First-principles data

- TlGe3TaO9 (space group P-6c2): r2SCAN meta-GGA Tl 6s electron count per atom (filled states) 1.9, barycentre of the filled part of the Tl 6s band referenced to the valence band edge Ev -1.89 eV, Tl 6p electron count per atom (filled states) 0.4, barycentre of the filled part of the Tl 6p band referenced to the valence band edge Ev -2.07 eV, Ge 4s electron count per atom (filled states) 0.5, barycentre of the filled part of the Ge 4s band referenced to the valence band edge Ev -7.47 eV
- TaV₂O₆ (space group Amm2, No. 38): r²SCAN+U Ta 5d electron count per atom (filled states) 2.3, barycentre of the filled part of the Ta 5d band referenced to the valence band edge Ev -5.80 eV, V 3d electron count per atom (filled states) 3.0, barycentre of the filled part of the V 3d band referenced to the valence band edge Ev -3.30 eV, O 2p electron count per atom (filled states) 4.9, barycentre of the filled part of the O 2p band referenced to the valence band edge Ev -4.53 eV
- CaRuIn₅ (space group P4/mmm, No. 123): r2SCAN meta-GGA Ru 4d electron count per atom (filled states) 7.6, occupied Ru 4d band centre relative to EF -1.74 eV, In 5s electron count per atom (filled states) 1.2, occupied In 5s band centre relative to EF -5.49 eV, In 5p electron count per atom (filled states) 2.1, occupied In 5p band centre relative to EF -2.94 eV
- Pd₃Pt₂In₄ (space group C2/m, No. 12): r2SCAN meta-GGA In 5p electron count per atom (filled states) 2.1, occupied In 5p band centre relative to EF -4.21 eV
- Cs₄K₃Au₃O₂ (space group Immm, No. 71): r2SCAN meta-GGA O 2p electron count per atom (filled states) 5.4, barycentre of the filled part of the O 2p band referenced to the valence band edge Ev -0.77 eV
- LaRhIn (space group P6̄2m, No. 189): r2SCAN meta-GGA La 5d electron count per atom (filled states) 2.1, occupied La 5d band centre relative to EF -2.25 eV, La 4f electron count per atom (filled states) 0.2, occupied La 4f band centre relative to EF -1.56 eV, Rh 4d electron count per atom (filled states) 8.4, occupied Rh 4d band centre relative to EF -2.10 eV
- Ba₂AuBi₃ (space group Pmm2, No. 25): r²SCAN+rVV10 Ba 5p electron count per atom (filled states) 6.0, occupied Ba 5p band centre relative to EF -14.22 eV, Au 5d electron count per atom (filled states) 9.8, occupied Au 5d band centre relative to EF -4.67 eV, Bi 6s electron count per atom (filled states) 1.9, occupied Bi 6s band centre relative to EF -10.95 eV
- SnGeO4 (space group Cmmm): r2SCAN meta-GGA Sn 5s electron count per atom (filled states) 0.6, barycentre of the filled part of the Sn 5s band referenced to the valence band edge Ev -7.04 eV, Sn 5p electron count per atom (filled states) 0.9, barycentre of the filled part of the Sn 5p band referenced to the valence band edge Ev -4.42 eV, Ge 4s electron count per atom (filled states) 0.6, barycentre of the filled part of the Ge 4s band referenced to the valence band edge Ev -8.13 eV
- CuPS₃ (space group P4₂/mnm, No. 136): r2SCAN meta-GGA Cu 3d electron count per atom (filled states) 9.7, barycentre of the filled part of the Cu 3d band referenced to the valence band edge Ev -1.76 eV, P 3p electron count per atom (filled states) 2.8, S 3p electron count per atom (filled states) 4.5, barycentre of the filled part of the S 3p band referenced to the valence band edge Ev -3.81 eV
- Sr₂ScAlTe₅ (space group Cmc2₁, No. 36): r²SCAN+rVV10 Sc 3d electron count per atom (filled states) 1.6, barycentre of the filled part of the Sc 3d band referenced to the valence band edge Ev -1.97 eV, Al 3p electron count per atom (filled states) 1.9, Te 5s electron count per atom (filled states) 1.8, barycentre of the filled part of the Te 5s band referenced to the valence band edge Ev -10.49 eV, Te 5p electron count per atom (filled states) 4.9
- RhZn4 (space group I4/m): r2SCAN meta-GGA Rh 4d electron count per atom (filled states) 8.9, occupied Rh 4d band centre relative to EF -2.30 eV, Zn 3d electron count per atom (filled states) 10, occupied Zn 3d band centre relative to EF -7.54 eV
- C₄H₁₁Br₂N (space group Pnma, No. 62): r²SCAN+rVV10 Br 4p electron count per atom (filled states) 5.4, barycentre of the filled part of the Br 4p band referenced to the valence band edge Ev -1.03 eV
- EuSc₂Te₄ (space group P2/m, No. 10): r²SCAN+rVV10 Eu 5d electron count per atom (filled states) 1.5, Eu 4f electron count per atom (filled states) 6.9, occupied Eu 4f band centre relative to EF -0.21 eV, Sc 3d electron count per atom (filled states) 1.7, occupied Sc 3d band centre relative to EF -2.82 eV, Te 5s electron count per atom (filled states) 1.7
- ZrSnPo (space group P4/nmm, No. 129): r²SCAN+rVV10 Zr 4d electron count per atom (filled states) 3.1, occupied Zr 4d band centre relative to EF -2.56 eV, Sn 5s electron count per atom (filled states) 1.3, occupied Sn 5s band centre relative to EF -7.96 eV, Sn 5p electron count per atom (filled states) 2.8, occupied Sn 5p band centre relative to EF -3.47 eV
- AgCoCl₄ (space group P2/c, No. 13): r²SCAN+U+rVV10 Ag 4d electron count per atom (filled states) 9.5, barycentre of the filled part of the Ag 4d band referenced to the valence band edge Ev -3.30 eV, Co 3d electron count per atom (filled states) 7.2, barycentre of the filled part of the Co 3d band referenced to the valence band edge Ev -3.50 eV, Cl 3p electron count per atom (filled states) 5.5, barycentre of the filled part of the Cl 3p band referenced to the valence band edge Ev -2.65 eV
- Li₈Mn₄O₁₁ (space group P1, No. 1): r²SCAN+U Mn 3d electron count per atom (filled states) 4.9, barycentre of the filled part of the Mn 3d band referenced to the valence band edge Ev -3.84 eV, O 2p electron count per atom (filled states) 5.2, barycentre of the filled part of the O 2p band referenced to the valence band edge Ev -3.02 eV
- FrLiLa₂O₄ (space group Cmcm, No. 63): r2SCAN meta-GGA La 5d electron count per atom (filled states) 1.3, barycentre of the filled part of the La 5d band referenced to the valence band edge Ev -1.59 eV, La 4f electron count per atom (filled states) 0.2, barycentre of the filled part of the La 4f band referenced to the valence band edge Ev -0.80 eV, O 2p electron count per atom (filled states) 4.9, barycentre of the filled part of the O 2p band referenced to the valence band edge Ev -1.07 eV
- Ba₄B₂ON₄ (space group Cmce, No. 64): r2SCAN meta-GGA Ba 5p electron count per atom (filled states) 5.9, barycentre of the filled part of the Ba 5p band referenced to the valence band edge Ev -11.72 eV, B 2p electron count per atom (filled states) 1.6, barycentre of the filled part of the B 2p band referenced to the valence band edge Ev -2.72 eV, O 2p electron count per atom (filled states) 5.4, barycentre of the filled part of the O 2p band referenced to the valence band edge Ev -1.37 eV
- VPt12In3 (space group P4/mmm): r2SCAN meta-GGA In 5p electron count per atom (filled states) 2.1, occupied In 5p band centre relative to EF -4.76 eV
- SrCa₂ZnO₄ (space group Cmcm, No. 63): r2SCAN meta-GGA Zn 3d electron count per atom (filled states) 9.9, barycentre of the filled part of the Zn 3d band referenced to the valence band edge Ev -5.00 eV, O 2p electron count per atom (filled states) 5.4, barycentre of the filled part of the O 2p band referenced to the valence band edge Ev -1.35 eV
- C₃H₇N₂O₄PS (space group P2₁/c, No. 14): r²SCAN+rVV10 C 2p electron count per atom (filled states) 2.6, barycentre of the filled part of the C 2p band referenced to the valence band edge Ev -5.46 eV, H 1s electron count per atom (filled states) 0.5, barycentre of the filled part of the H 1s band referenced to the valence band edge Ev -7.77 eV, P 3p electron count per atom (filled states) 1.1, barycentre of the filled part of the P 3p band referenced to the valence band edge Ev -6.13 eV
- Ni₅ZnSe (space group P4/mmm, No. 123): r2SCAN meta-GGA Ni 3d electron count per atom (filled states) 8.9, occupied Ni 3d band centre relative to EF -1.77 eV, Zn 3d electron count per atom (filled states) 10, occupied Zn 3d band centre relative to EF -7.06 eV, Se 4p electron count per atom (filled states) 4.6, occupied Se 4p band centre relative to EF -6.15 eV
- Zr2PdPtCu2In2 (space group P-4m2): r2SCAN meta-GGA Cu 3d electron count per atom (filled states) 9.7, occupied Cu 3d band centre relative to EF -3.12 eV, In 5s electron count per atom (filled states) 1.1, occupied In 5s band centre relative to EF -6.53 eV, In 5p electron count per atom (filled states) 2.6, occupied In 5p band centre relative to EF -3.13 eV
- YNiAl5 (space group P4/mmm): r2SCAN meta-GGA Y 4d electron count per atom (filled states) 2.7, occupied Y 4d band centre relative to EF -2.75 eV, Ni 3d electron count per atom (filled states) 8.9, occupied Ni 3d band centre relative to EF -2.90 eV, Al 3p electron count per atom (filled states) 2.1, occupied Al 3p band centre relative to EF -3.63 eV